Computed values

* carbon substituting for oxygen together with added hydrogen near the amorphous HfO2/amorphous InGaZnO4 interface, 3.7 Å into the a-InGaZnO4 from interface 2: HISS (remark: one site in one model; includes a wider rearrangement of the stack; an unsure charge correction; the passivant doesn't stay bonded at the defect; its depth differs with its charge; not checked against measurements) binding energy (positive if bound) relative to a free H atom (charge +5 before and after) 4.35 eV, binding energy (positive if bound) relative to a free H atom (Fermi level at the VBM of amorphous InGaZnO4) 5.57 eV, binding energy (positive if bound) relative to a free H atom (Fermi level at mid-gap of amorphous InGaZnO4) 3.80 eV, binding energy (positive if bound) relative to a free H atom (Fermi level at the CBM of amorphous InGaZnO4) 2.23 eV
* TiN(111), with a full layer of F in the places of the next N, band of the symmetric Ti-F stretch of F bonded to three Ti (the higher in wavenumber of 2 such; one mode per cell), 0.9 nm² cell: PBEsol (remark: not checked against measurements; an idealized termination) infrared intensity (per cell, field normal to the surface) 110 km/mol
* amorphous Ga-Zn mixed oxide with a molar Ga-to-Zn ratio of 2:1, Ga atom (bonded to 4 O; 3.81 Å from the defect) at an O vacancy holding one H (charge -1; as H on metal; the missing O was bonded to 3 Ga; nearest metals Ga at 1.6 Å, Ga at 1.7 Å, Ga at 2.2 Å, Zn at 3.3 Å and Ga at 3.5 Å): r2SCAN (remark: not checked against measurements; a learned potential made the glass; metals trap two of the electrons; without the cell's charged background, about 0.2 eV higher per unit of positive charge; with the core hole its sign may differ) initial-state Ga 1s binding-energy shift (relative to its element's mean in the defect-free film) 0.22 eV, initial-state Ga 1s binding-energy shift (relative to the same atom without the defect) -0.11 eV
* a-In–Ga–Zn–O with cation ratio In:Ga:Zn = 2:1:3, O atom (bonded to 2 In and 2 Zn at 2.05 to 2.16 Å), no defects, quench #4: r²SCAN with semicore states (remark: such values missed their lab check; a learned potential made the glass) quadrupole coupling C_Q of ¹⁷O 1.34 MHz